Calculated properties

## H adatom on clean Co(0001), areal density of adsorbates: 1.19 nm⁻²
vdW-DF2 results
remark: the same calculation in r2SCAN+rVV10 missed its lab check
E$_{ads}$ (negative for stable adsorption): -2.67 eV
adsorption energy relative to ½ H$_{2}$: -0.22 eV

## phosphosilicate glass with one P to eight Si (modelled as Si32P4O74), reaction P=O + H2O → P(OH)-OH of one molecule with one P=O bond, at one 1.45 Å bond picked as typical, with the attacked P bonded to O at 1.45, O at 1.55, O at 1.55 and O at 1.59 Å, and the double bond's O to 1 P, in the product
r2SCAN+rVV10 results
remark: the glass is a bond-switching model
partial charge of the attacked phosphorus from Bader analysis: 3.78 e
q$_{Bader}$(double-bond O): -1.42 e
partial charge (Bader) on the molecule's O: -1.39 e
Bader charge on the transferred H atom: 0.67 e

## Cu(111) (clean surface), surface Cu atom (bonded to 9 Cu, and to Ru of the adsorbate; level with the adsorbate-free surface's top heavy atom) beside reacted tricarbonyl(1,3-cyclohexadiene)ruthenium (split into C8H8O2Ru (on Cu) and CO (on Cu)), adsorbed at an areal density of 1.14/nm²
r2SCAN ΔSCF on r2SCAN+rVV10 geometries results
remark: its lab check passed, but had no case like this; other products may be lower
Cu 2p3/2 binding energy (referenced to the Fermi level, calibrated to one measured line): 932.64 eV
Cu 2p3/2 chemical shift referenced to the substrate's own Cu 2p3/2 line: -0.16 eV
initial-state Cu 2p3/2 chemical shift referenced to the substrate signal: -0.16 eV
final-state contribution to the Cu 2p3/2 core-level shift relative to the substrate peak: 0.00 eV

## tetragonal NbAl$_{3}$ (niobium trialuminide) (space group I4/mmm, #139), D022 structure, in tension along [110], other stresses relaxed
r²SCAN results
separation of the niobium–aluminum neighbours most extended by the load at 0% applied tensile strain: 2.710 Å
separation of the niobium–aluminum neighbours most extended by the load at 1% applied tensile strain: 2.737 Å
separation of the niobium–aluminum neighbours most extended by the load at 2.5% applied tensile strain: 2.777 Å
separation of the niobium–aluminum neighbours most extended by the load at 5% applied tensile strain: 2.845 Å
separation of the niobium–aluminum neighbours most extended by the load at 7.5% applied tensile strain: 2.913 Å
separation of the niobium–aluminum neighbours most extended by the load at 10% applied tensile strain: 2.981 Å

## hexagonal HfMoP (space group P$\bar{6}$2m, #189), r2SCAN-optimized geometry
HSE06 + Boltzmann transport with a constant relaxation time results
remark: the same calculation in r2SCAN missed its lab check on Hall coefficients for a constant mean free path; the mean Hall coefficient's sign depends on the scattering that is assumed; so anisotropic that a polycrystal's value can lie far from the mean
ordinary R$_{H}$ (B ∥ a, B → 0, 295 K): 2.85 ×10⁻¹⁰ m³/C
295 K low-field ordinary Hall coefficient (B along c, electrons negative, holes positive): -11.0 ×10⁻¹⁰ m³/C
directionally averaged low-field Hall coefficient R$_{0}$ at T = 295 K: -1.76 ×10⁻¹⁰ m³/C

## oxygen vacancy near the a-ZrO$_{2}$/a-SiO$_{2}$ interface, 1.2 Å into the amorphous ZrO2 from interface 1, total charge 0, reaction: the O vacancy + H2 → 2 H on its cations
r2SCAN + harmonic transition-state theory results
remark: one path at one site in one model; the bonds that change differ from those named; the H2 is bound to the site; may include a change elsewhere in the stack; only H's modes are counted; no tunnelling; not checked against measurements
hydrogen-to-deuterium isotope effect on the backward reaction rate at 125 °C: 1.4
hydrogen-to-deuterium isotope effect on the backward reaction rate at 400 °C: 1.4

## free-standing ($\bar{1}$11) slab of monoclinic (P21/c) HfO$_{2}$ with 6 cation layers, bare, doped with 1 La for Hf and 1 F for O per 44 Å² cell, dopants in the middle layers
r2SCAN+rVV10 results
remark: not checked against measurements; the k-mesh can miss a band edge
E$_{vac}$ − E$_{VBM}$ at the surface with the higher E$_{vac}$: 6.81 eV
ionization energy of the surface with the lower vacuum level: 6.38 eV
EA (higher-vacuum-level surface): 3.04 eV
electron affinity relative to the lower of the film's two vacuum levels: 2.61 eV
calculated VBM–CBM gap (counting any surface states): 3.78 eV

## the gas-phase reaction Zn(acac)2(NHMe2) → Zn(acac)2 + HNMe2, acac: acetylacetonato
a collision-limit estimate on ωB97M-V//PBE0-D3(BJ) results
remark: not checked against measurements; at the collision or kT/h limit
log10 of an upper bound on the high-pressure rate constant in s⁻¹ at 400 °C: 13.1

## tetragonal (P42/nmc) ZrO$_{2}$ co-doped with 9.38 at.% Sc and 9.38 at.% V (cation basis), relaxed lattice parameters and positions (zero stress), one Zr$_{26}$Sc$_{3}$V$_{3}$O$_{64}$ SQS, no configurational averaging
r2SCAN+rVV10 results
remark: this method missed its lab check; the cell is held, and may deform if free
mean strain-clamped static permittivity, electronic plus ionic: 41.2
lowest principal static κ at fixed strain: 21.1
ε$_{2}$^S (static, ε$_{1}$^S ≤ ε$_{2}$^S ≤ ε$_{3}$^S, principal values): 47.2
largest principal low-frequency dielectric constant, clamped (fixed strain): 55.2

## amorphous InGaZnO4 of low density (5.24 g/cm³), O atom (bonded to 2 Ga and 1 Zn; 3.71 Å from the defect) at interstitial H (charge -1; as a hydroxyl; nearest metals Ga at 2.5 Å, In at 2.8 Å, Zn at 3.1 Å, Ga at 3.2 Å and Zn at 5.4 Å)
LAK on r2SCAN geometries results
remark: such values missed their lab check; a learned potential made the glass; it may ionize in a larger cell; metals trap two of the electrons, and in HSE06 such forms are almost never as stable as charge +1; includes a lasting rearrangement of the glass
C_Q(¹⁷O): 4.70 MHz

## CH$_{3}$CH$_{2}$C* on Si-terminated IrSi(011) (setting with b < a < c)
rev-vdW-DF2 results
minimum adsorbate–surface C–Ir distance: 1.93 Å
max. C-C bond length (adsorbate): 1.53 Å
maximum C–H bond distance in the adsorbate: 1.11 Å

## alpha-aluminum(III) oxide, Cl–H defect pair (Cl$_\text{O}$–H$_\text{i}$), charge +1, spin 1/2, about C1 symmetry, nucleus: O with 4 Al at 1.86 to 1.98 Å and 1 H at 2.03 Å, 2.03 Å from the atom with the most spin
DD-PBE0 on HSE06 geometries results
remark: this charge is never the stable one
¹⁷O Fermi contact term: -35.4 MHz
anisotropic part b of the ¹⁷O hyperfine interaction (A∥ = a$_{iso}$ + 2b): -9.19 MHz
nuclear quadrupole coupling constant of ¹⁷O: 2.23 MHz
integrated spin magnetization in the atom's Voronoi volume: 0.049 electrons

## alpha-trisilicon tetranitride (space group P31c, #159), K-on-Si substitution, Wyckoff 6c, CN = 4 (N), d$_{avg}$ = 1.74 Å
DD-RSH-CAM results
remark: a charge may not be stable
ZPL energy for hole capture by the -2 charge state: 4.06 eV
Franck–Condon relaxation energy on hole trapping by the -2 charge state: 3.11 eV
mean phonon energy ħω for hole capture at q = -2: 34 meV
lower bound to the Huang-Rhys S factor for hole capture at a centre in charge state -2: 91.1
classical hole capture barrier from the configuration coordinate diagram (initial charge -2): 0.07 eV

## breakdown of CHNH$_{2}$ already adsorbed on tungsten (110) into NH$_{2}$* and CH*
r2SCAN+rVV10//rev-vdW-DF2 results
remark: not checked against measurements
energy of reaction with all species adsorbed separately: -1.70 eV

## Cu$_{2}$O(100) surface bearing 5.6 bridging OH groups per nm², representing the native oxide of copper, reaction C4H9S* + H2 → BuSH + H* at a full inhibitor layer of butanethiol (bound by BuSH + OH* → C4H9S* + H2O; 5.6 per nm²), 1.43 nm² surface unit cell
r2SCAN+rVV10 results
d(H–Cu) of the new bond in the product: 1.57 Å

## Si dangling bond (backed by two Si and one O) with B in place of the Si near the interface of HfO2/SiO2 on Si(001), d = 0.6 Å into Si, interface 1: upper Si(001)/SiO$_{2}$
HSE06 results
remark: one site in one model; one charge is only metastable; its depth differs with its charge; this method missed its lab check
defect level (+2/0) above E$_{V}$ of silicon: -0.83 eV
defect level (+1/0) above E$_{V}$ of silicon: -1.72 eV

## bare Ru(0001) slab, reaction Ru(chd)(CO)3 → Ru(chd)(CO)2* + CO* (Ru(chd)(CO)3 = tricarbonyl(1,3-cyclohexadiene)ruthenium) at a full inhibitor layer of (dimethylamino)trimethylsilane (bound by SiMe3(NMe2) → SiC5H14N* + ½ H2; 1.9 per nm²), 1.57 nm² surface unit cell
r2SCAN+rVV10 results
remark: the inhibitors move aside, over an unknown barrier
shorter of the two reacting Ru-C distances at the TS: 1.88 Å
TS Ru···C distance, longer reacting contact: 2.87 Å

## Σ11 (110) twist grain boundary in bcc Ta
PBEsol + SOC + Landauer transport results
remark: the same calculation in r2SCAN missed its lab check
area-normalized resistance: 0.576 fΩ m²
1 − T̄ (T̄ = mean electron transmission probability): 50.2 %
Landauer G/A: 0.8709 ×10¹⁵ S/m²

## nitrogen substituting for oxygen in amorphous indium gallium zinc oxide (In:Ga:Zn = 3:1:1), O site originally coordinated by Ga (1.83 Å) and two In (2.07 and 2.20 Å)
HSE06 (relaxed in HSE06) results
remark: a learned potential made the glass; not checked against measurements, and a related check on crystals missed; one site in one model
reaction energy for filling the oxygen vacancy with ½N$_{2}$ (charge state 0 → -1, Fermi level at the CBM, negative if favorable): 1.49 eV
reaction energy for filling the oxygen vacancy with ½N$_{2}$ (charge state +2 → -1, Fermi level at the CBM, negative if favorable): 1.31 eV

## methylated a-SiO$_{2}$ (SiOCH model) with 2.8 Si-CH$_{3}$ and 1.4 OH per nm², reaction O-H* + HfCl4 → O-HfCl3* + HCl at a full inhibitor layer of (dimethylamino)trimethylsilane (bound by SiMe3(NMe2) + H* → SiC3H9* + C2H7N; 0.7 per nm²), 1.45 nm² surface unit cell
optB88-vdW//r2SCAN+rVV10 results
remark: not checked against measurements; one patch of a glass that a learned potential made; the slab may have a lower form
E$_{TS}$ − E(separated reactants): 0.08 eV
activation energy E$_{a}$ referenced to the adsorbed state: 0.70 eV
ΔE$_{TS}$ = E$_{TS}$(with inhibitor) − E$_{TS}$(without inhibitor), best site on each surface: 0.47 eV
reaction energy from the separated reactants to the adsorbed products: -0.24 eV
energy of the separated products relative to the separated reactants: 0.15 eV

## HfZrO4 (space group P21), In on Hf's site, an ordered alloy, with the pure elements as reservoirs
rev-vdW-DF2 with HSE06 band edges results
remark: not checked against measurements
formation energy with the Fermi level at midgap: 6.07 eV
lowest-formation-energy charge state at midgap: -1 e

## CoSi (space group P213), free-standing 1.21 nm diameter [100] nanowire, 48 atoms per repeat, as Co24Si24
r²SCAN results
remark: not checked against measurements; magnetic here, unlike the bulk, perhaps spuriously
per-atom excess energy E$_{exc}$ vs. bulk (0 K): 0.495 eV atom⁻¹
(E − E$_{bulk}$)/A at 0 K (A the nominal surface area): 2.28 J/m2

## O-doped Σ9 (221)[1$\bar{1}$0] symmetric tilt grain boundary in fcc Rh, solute coverage 1.15 atoms/nm²
r²SCAN results
remark: this method missed its lab check
minimum segregation energy over all sites, relative to the most stable bulk Rh site (negative if bound): -0.99 eV

## Ir(111)-(2×2) with 0.25 ML of O in fcc sites, O atom (bonded to C, and to Ir of the surface) of intact adsorbed acetone, adsorbed at an areal density of 0.98/nm²
r2SCAN ΔSCF on r2SCAN+rVV10 geometries results
O 1s binding energy (referenced to the Fermi level, calibrated to one measured line): 531.96 eV

## polar orthorhombic Hf$_{0.5}$Zr$_{0.5}$O$_{2}$ (space group 29) with cation-site Fe at 12.5% and compensating O vacancies on 3.12% of the O sublattice, at zero stress, single quasirandom Hf$_{14}$Zr$_{14}$Fe$_{4}$O$_{62}$ supercell without domain walls, tensor axes: 1 long axis, 3 along P (P = 0 in fluorite)
r2SCAN+rVV10 results
remark: not checked against measurements
stiffness coefficient C44: 75 GPa
stiffness coefficient C55: 58 GPa
stiffness coefficient C66: 90 GPa

## monoclinic (P21/c) Hf0.5Zr0.5O2 with Sr on 6.25% of the cation sites and compensating vacancies on 3.12% of the O sites, clamped to the polar phase's (001) plane at 0% biaxial strain, in its own lowest orientation, one quasi-random Hf15Zr15Sr2O62 cell
r2SCAN+rVV10 results
monoclinic angle: 98.2 degrees
average volume per cation: 34.80 Å3
half the trace of the in-plane stress tensor (tensile positive): -0.9 GPa

## polar o-phase (Pca21) ZrO$_{2}$ (101) film with 8 layers of metal ions and vacuum on both sides, polar axis ∥ c, O→N substitution on the (+) face and H⁺ added on the (−) face, 1 each per cell (37 Å²)
one-shot HSE06 on r2SCAN+rVV10 orbitals and geometries results
remark: not checked against measurements; sensitive to the arrangement of H; the k-mesh can miss a band edge
surface ionization energy at the positive end of the polarization: 6.61 eV
ionisation energy at the polarisation's negative face: 6.17 eV
depth of the conduction band minimum below the vacuum level of the positive polar face: 2.04 eV
electron affinity E$_{vac}$ − E$_{C}$ on the side with negative bound polarization charge: 1.59 eV
calculated VBM–CBM gap (counting any surface states): 4.58 eV

## the gas-phase dissociative ionization e⁻ + TaH2Cl3 → TaH2Cl2⁺ + Cl + 2 e⁻
B2GP-PLYP-D3(BJ)//ωB97X-D3(BJ) results
remark: not checked against measurements
minimum energy thermochemically required for the reaction at 0 K: 11.88 eV

## Heusler Pd$_{2}$ScAl (space group Fm$\bar{3}$m, #225), r2SCAN-optimized geometry
LAK results
remark: the lattice has imaginary phonons at 295 K in one or more functionals
specific Sharvin conductance, (001) plane: 0.687 ×10¹⁵ S/m²
specific Sharvin conductance, (110) plane: 0.786 ×10¹⁵ S/m²
specific Sharvin conductance, (111) plane: 0.853 ×10¹⁵ S/m²

## Si–Ge oxidation by HO$_{2}$⁻(aq) in SiGe modeled as the Si(GeH$_{3}$)(OH)$_{2}$-GeH$_{3}$ cluster, multistep oxidation in 1 M etchant with 3 extra explicit solvent waters
r2SCAN-D4/SMD//B3LYP-D4 results
remark: this method missed its lab check; the change with temperature is unreliable; ωB97M-V's barriers for Ge and SiGe are far above those from measured etch rates
base-10 logarithm of the per-bond Eyring rate in s⁻¹ at 80 °C and an etchant concentration of 1 mol L⁻¹: 6.8

## the reaction Mo(C2H4)F5* → MoF5* + C2H4* on Mo(110)
rev-vdW-DF2 results
remark: this method missed its lab check
forward activation barrier from the adsorbed reactant: 0.07 eV

## Cr-for-Ga substitution at the (10$\bar{1}$0) 180° domain wall of wurtzite-structure GaN, IDB* (zigzag) domain wall, total defect charge q = 0, one per 99 Å² of wall area, no bowing or kinks during wall motion
PBEsol on r2SCAN+rVV10 geometries results
remark: not checked against measurements
barrier to the wall stepping through the defect in the more favorable direction: 2.911 eV
activation energy of the single wall step that crosses the defect, taken in the harder direction: 3.139 eV
overall barrier to wall passage through the defect, lower-barrier direction: 3.571 eV
overall energy barrier for the domain wall to pass the defect, harder direction: 3.579 eV
ΔE‡ for motion of the undefected domain wall, same area of wall: 3.305 eV